First-principles data

hexagonal Nb$_{4}$AlC$_{3}$(0001) on hexagonal tungsten disulfide (0001); r2SCAN+rVV10; shortest interfacial contact distance: 2.54 Å; interfacial dipole energy: 0.04 eV